Computed values

formula & space group & system & functional & remark & result \\
\hline
CNb$_{2}$Se$_{2}$ & P-3m1 & neutral missing Nb atom (VNb), cell size N$_{atoms}$ = 35 & HSE06 & - & density of electronic states g(E) within roughly 0.4 eV on either side of the Fermi level 0.250 states/eV per atom \\
CSi$_{3}$Sn$_{2}$ & Cm & - & r2SCAN & - & density of electronic states g(E) within roughly 0.4 eV on either side of the Fermi level 0.071 states/eV per atom \\
Al$_{3}$Fe$_{2}$NiU$_{3}$ & P-62m & Zn substitutional on Al (ZnAl), site fraction 1/9 & r2SCAN & doubtful & density of electronic states g(E) within roughly 0.4 eV on either side of the Fermi level 1.138 states/eV per atom; spin polarisation in the vicinity of the Fermi level 47.82 %; net spin magnetic moment per cell 12.4 Bohr magnetons; highest spin moment of any atom 2.101 Bohr magnetons \\
Mo$_{2}$NbS$_{8}$Ta & Pmm2 & - & LDA & - & density of electronic states g(E) within roughly 0.4 eV on either side of the Fermi level 0.359 states/eV per atom \\
Bi$_{2}$PdSn$_{6}$ & P31m & neutral missing Bi atom (VBi), cell size N$_{atoms}$ = 27 & HSE06 & - & density of electronic states g(E) within roughly 0.4 eV on either side of the Fermi level 0.396 states/eV per atom \\
CoLa$_{8}$Rh$_{5}$ & I-4 & - & HSE06 & - & density of electronic states g(E) within roughly 0.4 eV on either side of the Fermi level 0.454 states/eV per atom \\
IrNb & Pmma & (0 0 1) face, 4.8 Å thick film & HSE06 & - & density of electronic states g(E) within roughly 0.4 eV on either side of the Fermi level 0.541 states/eV per atom \\
Mo$_{3}$Ta$_{2}$ & R-3m & neutral missing Ta atom (VTa), cell size N$_{atoms}$ = 35 & PBEsol & - & density of electronic states g(E) within roughly 0.4 eV on either side of the Fermi level 0.647 states/eV per atom \\
CHf$_{3}$N$_{3}$V & Amm2 & neutral missing N atom (Va$_{N}$) (next to 4 Hf and 2 V), cell size N$_{atoms}$ = 32 & PBEsol & - & density of electronic states g(E) within roughly 0.4 eV on either side of the Fermi level 0.379 states/eV per atom; net spin magnetic moment per cell 0.078 Bohr magnetons; highest spin moment of any atom 0.164 Bohr magnetons \\
BaPPd & P-6m2 & neutral missing P atom (VP), cell size N$_{atoms}$ = 24 & PBEsol & doubtful & density of electronic states g(E) within roughly 0.4 eV on either side of the Fermi level 0.442 states/eV per atom \\
Br$_{2}$Pd & P4$_{2}$/mnm & Se substitutional on Br (SeBr), x_Se = 6.25% & r²SCAN+rVV10 & doubtful: it relaxed to a cell whose proportions differ from the given one's by over 8% & density of electronic states g(E) within roughly 0.4 eV on either side of the Fermi level 0.390 states/eV per atom \\
Mg$_{3}$NZn & Pm-3m & - & HSE12s & - & density of electronic states g(E) within roughly 0.4 eV on either side of the Fermi level 0.264 states/eV per atom; G$_{Hill}$ 51.86 GPa; modulus of elasticity (Hill average) 126.8 GPa; stiffness matrix element C11 128.6 GPa; stiffness matrix element C12 49.89 GPa; stiffness matrix element C44 62.40 GPa \\
HfMg$_{4}$Sc$_{6}$Zr & I4/mmm & - & HSE06 & - & density of electronic states g(E) within roughly 0.4 eV on either side of the Fermi level 0.721 states/eV per atom; G$_{Hill}$ 38.50 GPa; modulus of elasticity (Hill average) 94.49 GPa; ΔE$_{mix}$ vs. P4/mmm Mg$_{2}$Sc$_{3}$Hf and P4/mmm Mg$_{2}$Sc$_{3}$Zr 0.133 meV/atom; Poisson's ratio from the Hill-averaged bulk and shear moduli 0.227; longitudinal wave speed c$_{L}$ in a polycrystal 5.411 km/s \\
Hf$_{2}$S$_{5}$Se$_{3}$Ta$_{2}$ & P3m1 & neutral missing Se atom (VSe) (site 1 of 3), cell size N$_{atoms}$ = 36 & r²SCAN+D3(BJ) & doubtful: the cell's symmetry or starting geometry may have kept it from a lower structure & density of electronic states g(E) within roughly 0.4 eV on either side of the Fermi level 0.469 states/eV per atom \\
Zr3SSe4Te & P3m1 & neutral Se-on-Te antisite, 36-atom cell & rVV10 & - & density of electronic states g(E) within roughly 0.4 eV on either side of the Fermi level 0.184 states/eV per atom \\
MgZrPdCu & F-43m & - & MS1 & - & density of electronic states g(E) within roughly 0.4 eV on either side of the Fermi level 0.630 states/eV per atom \\